formula & symmetry & case & method & remark & result \\
\hline
C & Fd-3m & substitutional Pt atom, defect charge +1, spin moment 1 μB, 1×10²⁰ defects per cm³, phonon-electron scattering not included & HSE06 (partly with r2SCAN force constants) + T-matrix and Boltzmann transport & the same calculation in r2SCAN missed its lab check on dopants that give free carriers; leaves out scattering by the defect's spin or reorientation; rough, as its electronic state depends on the k-points; the force constants are rough & phonon thermal conductivity at 300 K with the defect's mass mismatch but unchanged force constants 520 W/m·K; LTC at 300 K with the defect modelled solely by changes in interatomic force constants 510 W/m·K \\
gas-phase dissociative electron attachment e⁻ + AlCl2(Me-amd) → AlCl2⁻ + Me-amd & - & Me-amd: N,N'-dimethylacetamidinato & PBE0-D3(BJ)//ωB97X-D3(BJ) & not checked against measurements & thermochemical onset at 0 K 2.92 eV \\
diamond cubic Si & Fd-3m & Se on Si's site, charge +2, no free-carrier scattering & r2SCAN + T-matrix and Boltzmann transport & this method missed its lab check on dopants that give free carriers & 300 K lattice thermal conductivity at a defect density of 1E17 cm-3 165 W/m·K; lattice thermal conductivity at 300 K for a defect concentration of 1 × 10¹⁸ cm⁻³ 162 W/m·K; lattice thermal conductivity at 300 K for a defect concentration of 1 × 10¹⁹ cm⁻³ 142 W/m·K; kph (300 K, defect conc. 1e20 cm⁻³) 87.8 W/m·K; κ_lat(300 K) at a defect concentration of 1×10²¹ cm⁻³ 35.3 W/m·K \\
a-InGaZnO4 (cooling rate 270 K/ps) & - & Zn atom (neighbours O at 1.91, 1.97, 1.97 and 2.11 Å; nearest metal Ga at 2.79 Å), quenched, defect-free, sample ID 5 & LAK ΔSCF on r2SCAN geometries & not checked against measurements; a learned potential made the glass & XPS chemical shift ΔEb of the Zn 2p level relative to its mean in the defect-free film -0.09 eV \\
amorphous indium-gallium oxide (3:1 In:Ga) & - & In atom (bonded to 6 O; 3.10 Å from the defect) at an O vacancy holding one H (charge +1; as H on metal; the missing O was bonded to 1 In and 2 Ga; nearest metals Ga at 1.8 Å, Ga at 2.2 Å, In at 2.3 Å, In at 3.2 Å and Ga at 3.2 Å) & DFT (r2SCAN) & not checked against measurements; a learned potential made the glass; without the cell's charged background, about 0.2 eV higher per unit of positive charge; with the core hole its sign may differ & In 1s XPS binding energy shift (initial-state approximation) referenced to the mean of all In sites in the defect-free film 0.32 eV; ΔEB(In 1s, initial state) with respect to the same site in the defect-free cell 0.07 eV \\
clean (0001) facet of Ru & - & reaction Ru(tmm)(CO)3 → C7H5O3Ru* + H* (by C-H scission; Ru(tmm)(CO)3 = tricarbonyl(trimethylenemethane)ruthenium) at a full inhibitor layer of N,N-dimethylaniline (bound by PhNMe2 → C8H10N* + ½ H2; 1.9 per nm²), 10 Pa gas pressure, 1.57 nm² cell & transition-state theory on optB88-vdW//r2SCAN+rVV10 & not checked against measurements; the inhibitors move aside, over an unknown barrier; with estimated vibrations & log10 k_fwd (k_fwd in s⁻¹, adsorbed reactant) at 250 °C -4.3 \\
bare (10-10) face of AlN & - & surface Al atom (bonded to 3 N, and to F of the adsorbate; 0.1 Å above the adsorbate-free surface's top heavy atom) beside reacted HF (split into F (on Al) and H (on N)), at a coverage of 1.08/nm² & HSE06 ΔSCF on r2SCAN+rVV10 geometries & its lab check passed, but had no case like this; its calibration, in a metal, may not carry over; other products may be lower & Al 2p3/2 core-electron binding energy (CEBE) from the adsorbate-free substrate's vacuum level on a scale anchored to one measured line 78.09 eV \\
H2S adsorbed on bare rutile TiO2(110) & - & coverage 0.87 per nm², intact & r2SCAN+rVV10 & not checked against measurements; depends on the slab's thickness & adsorbate binding energy Eb (more negative = stronger binding) -0.82 eV \\
monoclinic ZrO2 & P2_1/c & N interstitial migration, path: the lowest for long-range travel within one plane, charge +3 & hybrid DFT (HSE06) & not checked against measurements & lowest eigenvalue of the saddle-point elastic dipole tensor relative to the orientation-averaged ground state (positive for lattice expansion) 0.3 eV; ΔP2 (ΔP1 ≤ ΔP2 ≤ ΔP3), principal values of the saddle-point elastic dipole minus the orientation-averaged ground-state dipole, positive = expansive 5.4 eV; largest principal value of the saddle-point elastic dipole tensor relative to the orientationally averaged ground-state dipole tensor (positive for lattice expansion) 14.4 eV \\
beta-Si3N4 & - & Ti-vacancy pair (Ti_{Si}–V_{N}), charge -3, spin 1, on the N site with 3 Si at a mean 1.74 Å, about Cs symmetry, nucleus: Si with 4 N at 1.66 to 1.76 Å, 3.3 Å from the atom with the most spin & PBEsol on HSE06 geometries & the ground state is unsure; the isotropic part lacks core polarization & ²⁹Si Fermi contact term -15.5 MHz; silicon-29 dipolar hyperfine coupling constant (A∥ − A_iso)/2 -0.88 MHz \\
c-Si (Fd-3m) at a substitutional N doping level of 7.7×10²⁰ cm⁻³ (atomic fraction 1.56%) & - & neutral dopants in a periodic supercell, lattice constants fixed at the undoped r2SCAN values, 3m site symmetry, without SOC & DFT (r2SCAN) & not checked against measurements; another form is close in energy, and other methods may prefer it; other states lie between the host-like edges & theoretical doping-induced band gap change between the host-like band edges -0.020 eV \\
gaseous In(PH3)⁻ & - & triplet, anion of: (phosphine)indium & ωB97X-D3(BJ) & - & net atomic charge of indium in the Hirshfeld scheme -0.86 e; phosphine ligand charge (Hirshfeld) -0.14 e; Hirshfeld ρs(In) 1.64; PH3 ligand spin population (Hirshfeld) 0.36 \\
gaseous SiF3I⁻ & - & doublet, anion of: trifluoroiodosilane & ωB97X-D3(BJ) & - & shortest centre–ligand Si–F bond distance 1.626 angstrom; center-to-ligand d_max(Si–F) 1.654 angstrom; silicon–iodine distance 2.806 angstrom; smallest ∠(F–Si–F) 99 deg; θ_max(F–Si–F) 103 deg; smallest ∠(F–Si–I) 96 deg \\
InF3(01-12) & - & reaction In* + 3 F* + 3 SiH4(g) → In vacancy + InH3(g) + 3 SiH3F(g) at a top In atom (originally bonded to 6 F), 1.17 nm² cell & rev-vdW-DF2//r2SCAN+rVV10 & r2SCAN+rVV10 missed its lab check on which materials etch & energy change of the overall reaction per etched atom 2.25 eV \\
HCl on clean Mo(110) & - & coverage 0.89 per nm², reacted: split into Cl (on Mo) and H (on Mo), 1 Cl-H bond opened & RPBE & the same calculation in r2SCAN+rVV10 missed its lab check; other products may be lower & E_ads for reactive adsorption from the gas phase (negative if exothermic) -2.25 eV \\
MgO & Fm-3m & interstitial O, charge 0 & DFT (r2SCAN) & such values missed their lab check & O 1s binding energy shift relative to defect-free bulk in the initial-state approximation (single atom 0.0 Å from the defect centre) 1.62 eV; O 1s binding energy shift relative to defect-free bulk in the initial-state approximation (single atom 1.4 Å from the defect centre) 1.62 eV; initial-state EB(defective) − EB(pristine) for O 1s, averaged over 3 atoms 2.5 Å from the defect center -0.23 eV; initial-state EB(defective) − EB(pristine) for O 1s, averaged over 4 atoms 3.0 Å from the defect center 0.09 eV; initial-state EB(defective) − EB(pristine) for O 1s, averaged over 3 atoms 3.7 Å from the defect center -0.23 eV \\
gaseous SiF3(NHMe) & - & name: trifluoro(methylamino)silane & ωB97X-D3(BJ) & - & net atomic charge of silicon in the Hirshfeld scheme 0.61 e; net charge on each F atom from Hirshfeld population analysis -0.19 e; Hirshfeld charge on the methylamido ligand -0.03 e \\
gas-phase dissociative electron attachment e⁻ + SnMe3(NC4H8) → SnMe3 + NC4H8⁻ & - & ligand: pyrrolidino & ωB97M-V//ωB97X-D3(BJ) & not checked against measurements & thermochemical onset at 0 K 2.20 eV \\
a-SiOCN (11 at.% H, Si40O40N18C10H14 supercell) & - & reaction Si-N + H2 → Si-H + H-N of one molecule with one Si-N bond, one representative bond, length 1.71 Å, reacting Si center with 1 O and 3 N neighbors, departing N with 3 Si at 117° and 135° relative to the bond & PBE0-D3(BJ) on r2SCAN+rVV10 geometries & the glass is a bond-switching model & theoretical E_LUMO − E_HOMO at Γ for the starting cell without the molecule 6.67 eV; theoretical band gap Eg of the simulation cell (Γ point, pre-reactive complex) 6.70 eV \\
surface step TaCl5* + Al* ⟶ TaCl4* + AlCl* on Al3Ta(110) terminated by Al & - & - & r2SCAN+rVV10//rev-vdW-DF2 & this method puts whole depositions too far uphill; the program warned about an electronic state & reaction energy E_rxn, non-interacting separate adsorbates -0.64 eV \\
the gas-phase dissociative electron attachment e⁻ + SnOI → SnO⁻ + I & - & - & PBE0-D3(BJ)//ωB97X-D3(BJ) & not checked against measurements & thermochemical onset at 0 K 0.28 eV \\
the aqueous cleavage of the Si-N bond of Si(NH2)3-NHCH3 (a cluster model of SiCN) by HF with H3O⁺ & - & 3 further explicit waters, etchant at 1 mol/L, its parts already together, associative path & PBE0-D3(BJ)/SMD//B3LYP-D4 & this method missed its lab check; the change with temperature is unreliable; probably overstates the barrier, as another protonated group would leave first; ωB97M-V's Si-N barriers are far below those from measured etch rates & log10 of the Eyring rate constant per bond (s⁻¹) at 80 °C and 1 M preassociated etchant 6.2 \\
gas-phase dissociative electron attachment e⁻ + Ru(EtCp)Me → Ru(EtCp)⁻ + CH3 & - & - & r2SCAN-D4//ωB97X-D3(BJ) & not checked against measurements; a ground state's spin is unsure & thermochemical onset at 0 K 2.28 eV \\
SiF adlayer on the Si-terminated HfSi(210) surface (b < c < a) & - & slab area 1.07 × 10⁻¹⁴ cm² per cell & r2SCAN+rVV10//rev-vdW-DF2 & not checked against measurements & ΔEf per adsorbate at θ = 3.7 nm⁻² (ref. HF(g), SiH4(g), H2(g)) -1.52 eV; ΔEf per adsorbate at θ = 7.5 nm⁻² (ref. HF(g), SiH4(g), H2(g)) -1.49 eV; ΔEf per adsorbate at θ = 9.4 nm⁻² (ref. HF(g), SiH4(g), H2(g)) -1.44 eV; ΔEf per adsorbate at θ = 11.2 nm⁻² (ref. HF(g), SiH4(g), H2(g)) -1.39 eV; ΔEf per adsorbate at θ = 12.2 nm⁻² (ref. HF(g), SiH4(g), H2(g)) -1.35 eV; ΔEf per adsorbate at θ = 13.1 nm⁻² (ref. HF(g), SiH4(g), H2(g)) -1.28 eV \\
an extra Al atom in amorphous La2Si2O7 & - & charge +3, mean over cells & PBEsol on r2SCAN geometries & not checked against measurements; a learned potential made the glass; a lower path may be missing & migration barrier over 10 Å from the lowest-energy site 3.22 eV \\
clean (0001) facet of Co & - & MoOF4 adsorbed, 10 Pa gas pressure, 0.84 nm² cell & transition-state theory on rev-vdW-DF2//r2SCAN+rVV10 & this method missed its lab check on desorption; the adsorbed molecule has a nearly broken bond & log10 θeq of the intact molecule at 250 °C, neglecting reactions -3.1 \\
monoclinic (P21/c) Hf0.5Zr0.5O2 with Co on 6.25% of the cation sites and compensating vacancies on 3.12% of the O sites & - & stress-free, one quasi-random Hf15Zr15Co2O62 cell & DFT (r2SCAN) & not checked against measurements & energy relative to the polar o-phase (Pca2_1) -57.7 meV per formula unit \\
gaseous AlBrI⁻ & - & anion of: bromoiodoaluminium & ωB97M-V//ωB97X-D3(BJ) & - & spin degeneracy of the electronic ground state 1 \\
gaseous RhI & - & - & r2SCAN-D4//PBE0-D3(BJ) & spin-orbit coupling is treated only roughly; the program warned about an electronic state & relative energy of the broken-symmetry singlet (triplet = 0) 38.7 kJ mol⁻¹ \\
Pd + Hg system (two neutral atoms in free space) & - & lowest state found, E(AB) − E(A) − E(B) & scalar-relativistic Hartree-Fock & not checked against measurements & interaction potential at an internuclear distance of 0.9 Å 470.3 eV; interaction potential at an internuclear distance of 1 Å 299.5 eV; interaction potential at an internuclear distance of 1.1 Å 194.4 eV; interaction potential at an internuclear distance of 1.2 Å 128.1 eV; interaction potential at an internuclear distance of 1.3 Å 85.55 eV; interaction potential at an internuclear distance of 1.4 Å 57.54 eV \\
gaseous ICl3 & - & name: iodine trichloride & ωB97M-V without VV10//ωB97X-D3(BJ) & not checked against measurements & mean static electronic polarizability ⟨α⟩ 13.7 Å3 \\
amorphous indium-zinc oxide (1:2 In:Zn) & - & O atom (bonded to 1 In and 2 Zn; to 2 In and 2 Zn without the defect; 2.56 Å from the defect) at an O vacancy holding two H (charge 0; as two H on metals; the missing O was bonded to 4 In; nearest metals In at 2.3 Å, In at 2.6 Å, In at 2.6 Å, In at 2.8 Å and Zn at 3.0 Å) & LAK on r2SCAN geometries & such values missed their lab check; a learned potential made the glass & nuclear quadrupole coupling constant C_Q of ¹⁷O 4.13 MHz \\